DFT results

Compound  Case  Method  Remark  Gauche defect count of the molecular tails [per cell]  Mean number of adsorbate–substrate bonds [per molecule]  Mean d(O_mol–Al_surf) [Å]
bare AlN(10-10)  ordered monolayer of the phosphonic acid C12H24F3O3P (R-PO(OH)2 → RPO3H* + H*, R = 12,12,12-trifluorododecyl, H* on a surface anion), 3.24 molecules per nm², 1 per cell  rev-vdW-DF2  protons moved, so the layer isn't quite the equation's product  0  2  1.75